Calculated properties

| Formula | Symmetry | Functional | Result | lab value |
|---|---|---|---|---|
| Nb2Hf3C2N3 | Imm2, No. 44 | PET-OMat-S (machine-learned potential) | arithmetic mean of the Voigt and Reuss shear moduli 146.0 GPa; Hill Young's modulus EH 368.9 GPa; ω_max(Γ) of the simulation cell 625.8 cm^-1; ν_VRH 0.263; polycrystalline P-wave velocity 6.373 km/s; polycrystalline shear wave velocity 3.614 km/s | - |
| InAlPO5 | P1, No. 1 | SevenNet-l3i5+D3(BJ) (machine-learned potential) | arithmetic mean of the Voigt and Reuss shear moduli 40.69 GPa; Hill Young's modulus EH 101.3 GPa; ω_max(Γ) of the simulation cell 1081 cm^-1; enthalpy of mixing ΔH_mix from the P-1 end members In2PO5 and Al2PO5 -36.44 meV per atom; ν_VRH 0.244; polycrystalline P-wave velocity 5.208 km/s | - |
| ZrHf3CN3 | Amm2, No. 38 | PET-OMAD-S (machine-learned potential) | arithmetic mean of the Voigt and Reuss shear moduli 158.0 GPa; Hill Young's modulus EH 391.2 GPa; ω_max(Γ) of the simulation cell 633.7 cm^-1; enthalpy of mixing ΔH_mix from the Cmmm end members Hf4CN3 and Zr4CN3 -7.042 meV per atom | - |
| gallium phosphide (GaP) | - | PBEsol+D3 | arithmetic mean of the Voigt and Reuss shear moduli 50.14 GPa; Hill Young's modulus EH 126.9 GPa; C11 135.8 GPa; C12 67.32 GPa; C44 64.75 GPa; ν_VRH 0.265 | shear modulus 56.5 GPa, Young's modulus 142 GPa, C11 141.2 GPa (cubic ZnS structure), C12 62.5 GPa (cubic, single crystal), C44 70.47 GPa (zincblende, single crystal, 300 K, n-type, 1-8e16 cm-3), Poisson's ratio 0.307 (zincblende) |
| magnesium tin oxide (MgSn3O4) | Pmm2, No. 25 | MACE-MPA-0+D3(BJ) (machine-learned potential) | arithmetic mean of the Voigt and Reuss shear moduli 14.89 GPa; Hill Young's modulus EH 40.36 GPa; ν_VRH 0.356 | - |
| Ga3AlIn4S4Se4 | Pm, No. 6 | MACE-MPA-0+D3(BJ) (machine-learned potential) | arithmetic mean of the Voigt and Reuss shear moduli 18.41 GPa; Hill Young's modulus EH 45.35 GPa; ω_max(Γ) of the simulation cell 371.4 cm^-1; enthalpy of mixing ΔH_mix from the Pm end members InGaSSe and InAlSSe -9.036 meV per atom; ν_VRH 0.232 | - |
| Al8As3PSb4 | I-4m2, No. 119 | PET-MAD-S 1.6 (machine-learned potential) | arithmetic mean of the Voigt and Reuss shear moduli 33.60 GPa; Hill Young's modulus EH 84.75 GPa; ω_max(Γ) of the simulation cell 368.9 cm^-1; enthalpy of mixing ΔH_mix from the P-4m2 end members Al2AsSb and Al2PSb 1.106 meV per atom; ν_VRH 0.261; Vickers hardness (empirical model) 5.074 GPa | - |
| Ni2GeSi | P21/m | SevenNet-l3i5 (machine-learned potential) | arithmetic mean of the Voigt and Reuss shear moduli 45.65 GPa; Hill Young's modulus EH 125.2 GPa; ν_VRH 0.372 | - |
| Zn10S6Te3Se | P1, No. 1 | Stillinger-Weber (force field) | arithmetic mean of the Voigt and Reuss shear moduli 34.48 GPa; Hill Young's modulus EH 91.11 GPa; ω_max(Γ) of the simulation cell 441.0 cm^-1; enthalpy of mixing ΔH_mix from the C2 end members Zn5S3Se2 and Zn5S3Te2 4.297 meV per atom | - |
| Hf2ZrTiN4 | Cmmm | PET-MAD-S 1.6 (machine-learned potential) | arithmetic mean of the Voigt and Reuss shear moduli 136.4 GPa; Hill Young's modulus EH 340.4 GPa; ν_VRH 0.248 | - |
| FePtNi2 intermetallic | Imma, No. 74 | EAM (force field) | arithmetic mean of the Voigt and Reuss shear moduli 59.74 GPa; Hill Young's modulus EH 162.2 GPa; ν_VRH 0.357; polycrystalline P-wave velocity 4.524 km/s; polycrystalline shear wave velocity 2.132 km/s; elastic-constant Debye temperature TD 315.3 K | - |
| iridium cobalt silicide (IrCoSi2) | P21, No. 4 | PET-OMat-S (machine-learned potential) | arithmetic mean of the Voigt and Reuss shear moduli 79.63 GPa; Hill Young's modulus EH 214.5 GPa; ν_VRH 0.347; polycrystalline P-wave velocity 5.728 km/s; polycrystalline shear wave velocity 2.773 km/s; elastic-constant Debye temperature TD 401.7 K | - |